Computed values

Pca2₁ ZrO2 with 3.12% Sr on cation sites, compensated by vacancies on 1.56% of O sites, σ = 0, Zr31SrO63 SQS (one configuration), monodomain, direction 1 = longest axis, direction 3 = +P defined from the fluorite structure
functional: r2SCAN+rVV10
clamped-ion piezoelectric constant e33: 0.61 C/m²
internal-strain part of the piezoelectric constant e33: -2.21 C/m²
clamped-ion elastic constant C33: 411 GPa

monoclinic HfO2 (P21/c), Mg on Hf's site next to a vacancy of O, charge +1, spin 1/2, on the O site with 3 Hf at a mean 2.08 Å, about C1 symmetry, nucleus: O with 2 Hf at 2.00 to 2.10 Å and 1 Mg at 2.11 Å, 2.57 Å from the atom with the most spin
functional: HSE06
remark: this charge is never the stable one
principal ¹⁷O hyperfine value (smallest in size): -4.65 MHz
principal ¹⁷O hyperfine value (middle in size): -5.02 MHz
principal ¹⁷O hyperfine value (largest in size): -44.4 MHz
core-polarization part of the isotropic ¹⁷O hyperfine coupling: 10.9 MHz

single Cu adatom on the W_0.75Mn_0.25 top layer of W(110)
functional: RPBE
remark: not checked against measurements; the added element's arrangement is assumed
hopping diffusion barrier in the easiest direction: 0.312 eV

gas-phase reaction Zn(acac)2 + HF → ZnF(acac) + Hacac, acac: acetylacetonato
functional: transition-state theory on ωB97M-V//PBE0-D3(BJ)
remark: not checked against measurements; the saddle lies below the separated products; the barrier from the reactants' complex may be much higher
log10 of the rate per molecule in s⁻¹ under 100 Pa of the co-reactant (200 °C): 2.5
log10 of the rate per molecule in s⁻¹ under 100 Pa of the co-reactant (300 °C): 2.6
log10 of the rate per molecule in s⁻¹ under 100 Pa of the co-reactant (400 °C): 2.7

a-InGaZnO (In:Ga:Zn = 2:3:1), In atom (bonded to 6 O at 2.08 to 2.40 Å), pristine, quenched model 1
functional: HSE06 on r2SCAN geometries
remark: such values missed their lab check, which had only other elements; a learned potential made the glass
quadrupole coupling C_Q of ¹¹⁵In: 347 MHz

isolated neutral Cd–La diatomic system, lowest state found, referenced to the free atoms
functional: scalar-relativistic MP2
remark: not checked against measurements
interaction energy (1 Å apart): 288.9 eV
interaction energy (1.1 Å apart): 184.5 eV
interaction energy (1.2 Å apart): 120.9 eV
interaction energy (1.3 Å apart): 81.15 eV
interaction energy (1.4 Å apart): 55.53 eV
interaction energy (1.5 Å apart): 38.50 eV

In-Ga-O in the amorphous phase (In:Ga at. ratio 1:5), Ga atom (bonded to 4 O; 2.29 Å from the defect) at interstitial H (charge +1; as a hydroxyl; nearest metals Ga at 2.3 Å, Ga at 2.4 Å, Ga at 2.5 Å, Ga at 2.8 Å and Ga at 3.4 Å)
functional: LAK on r2SCAN geometries
remark: such values missed their lab check; a learned potential made the glass; includes a lasting rearrangement of the glass
quadrupole coupling C_Q of ⁷¹Ga: 13.9 MHz

one lithium atom on an unsupported hexagonal BN monolayer with a 21.8° tilt boundary of five- and seven-membered rings, with N-N bonds
functional: HSE06+rVV10 on r2SCAN+rVV10 geometries
remark: the same calculation in r2SCAN+rVV10 missed its lab check
binding energy (at its deepest site, against the free atom, positive if bound): 0.69 eV
energy relative to the free atom (at the transition state for passing through): 1.54 eV
energy relative to an adatom on the pristine sheet (at its deepest site): -0.56 eV
energy relative to an adatom on the pristine sheet (at the transition state for passing through): 1.68 eV

La-doped wurtzite GaN with La on 16.7% of cation sites, film orientation (0001), +3% biaxial strain, Ga40La8N48 simulation cell, one quasi-random structure
functional: LDA
remark: not checked against measurements
lattice constant a: 3.384 Å
lattice constant c: 5.169 Å

a-InGaZnO (In:Ga:Zn = 1:1:4), In atom (bonded to 5 O; 3.40 Å from the defect) at interstitial H (charge -1; as H on metal; nearest metals Ga at 1.6 Å, In at 2.2 Å, Zn at 2.5 Å, In at 3.4 Å and Ga at 3.5 Å)
functional: r²SCAN
remark: not checked against measurements; a learned potential made the glass; usually not the lowest form at this charge; includes a lasting rearrangement of the glass; without the cell's charged background, about 0.2 eV higher per unit of positive charge; with the core hole its sign may differ
initial-state In 1s binding-energy shift (relative to its element's mean in the defect-free film): 0.15 eV
initial-state In 1s binding-energy shift (relative to the same atom without the defect): -0.15 eV

AlRu (Pm-3m, cubic), randomly placed interstitial O atoms, N_defects/N_sites = 2.8/100, static ions, directional average
functional: r2SCAN + Kubo-Greenwood on PBEsol geometries
remark: not checked against measurements
residual resistivity: 13.7 μΩ cm
residual resistivity per defect concentration: 4.8 μΩ cm per % of sites

gas-phase dissociative ionization e⁻ + GeMe2(SiH3) → GeMe2⁺ + SiH3 + 2 e⁻
functional: CCSD(T)//ωB97X-D3(BJ)
remark: not checked against measurements
thermochemical threshold energy at 0 K: 9.87 eV